DFT results

| formula | space group | case | theory | remark | result |
|---|---|---|---|---|---|
| RhPCl2 | P3m1 | sheet, 1 layer | vdW-DF2 | - | cleavage energy 0.27 J/m2 |
| Rh3Mn2Ge | - | slab model of the (010) surface, about 13 Å thick (on the ordered crystal's own axes), with Fe for the outermost Mn | HSEsol | - | total magnetic moment per atom 1.60 μ_B/atom |
| Al5CuIr4 | P4/mmm, #123 | (110) surface, 8.4 Å film | SOGGA | doubtful: it includes the strain energy of another functional's geometry | surface energy σ 2.17 J/m2 |
| YMnCo4 | F-43m | neutral Y-on-Mn antisite, 24-atom cell | r2SCAN | - | mean radial displacement of the defect's first coordination shell (positive outward) 0.075 Å; largest displacement magnitude among host-lattice atoms 0.078 Å |
| Hf2CuGe | P21/m | (110) surface, 9.0 Å film | PBEsol | - | theoretical E_gap 0.00 eV |
| CoNi2Ga6 | P-3m1 | neutral Ni vacancy, 36-atom cell, from the pure elements | r2SCAN+rVV10 | - | ΔEf 1.04 eV |
| LaPdAgSn2 | P4/nmm | (100) surface, 6.8 Å film | r2SCAN+SOC | doubtful: it includes the strain energy of another functional's geometry | surface energy σ 1.05 J/m2 |
| PdNiGe | P4/nmm | As substituting for Ni, 1 in 8 | N12 | doubtful: it includes the strain energy of another functional's geometry | substitution energy 3.02 eV |
| Pd5Ti3 | P4/mmm, #123 | W_{Pd} (next to 5 Pd and 5 Ti), 1 in 20 | r2SCAN+D3(BJ) | - | substitution energy 3.04 eV |
| CuNaF3 | Pnma, #62 | (100) surface, 5.6 Å film | HSE06 | - | IP 8.32 eV |
| GaCuPdCa | R3m, #160 | neutral Pd_{Ca}, 32-atom cell | r2SCAN | - | DOS near EF (about ±0.4 eV) 0.398 states/eV per atom |
| IrFe2 | C2/m, #12 | (001) surface, 11.7 Å film | PBEsol+DMFT | - | highest long-lived on-site d-electron moment in the paramagnetic (PM) phase 2.589 μB; instantaneous d-shell moment (maximum over sites) 2.825 μB |